Simulation summary

Compound  Symmetry  System  Functional  Formation enthalpy [eV]
Y3Ir2Ge3  Cmcm  neutral missing Y atom, site 8f at 0 0.41 0.11, Y-rich  DFT-r2SCAN  3.96
Ba2Cu2P2Te2O13  C2/c  neutral missing P atom, P-rich  DFT-r2SCAN  11.02